K$_{4}$Ge$_{9}$O$_{20}$ (space group I4$_{1}$/a, no. 88) was studied in r2SCAN, where its nearest neighbours (Ge–O) equals 1.74 Å and its nearest neighbours (K–O) equals 2.64 Å. Within r2SCAN, Y4GaCBi (space group Cmcm) is found to have a nearest neighbours (Y–C) of 2.39 Å, a nearest neighbours (Y–Ga) of 3.11 Å and a nearest neighbours (Y–Bi) of 3.14 Å.